With PBEsol+D3(BJ), we obtain for the orthorhombic InB2P3(1 0 0) surface in Imm2 (6.8-Å-thick slab) an electron affinity χ of 4.7 eV.
Calculations on the trigonal HgZnSeTe(11-20) surface in P3m1 (4.3-Å-thick slab) with HSE06+D3(BJ) yield an electron affinity χ of 3.4 eV.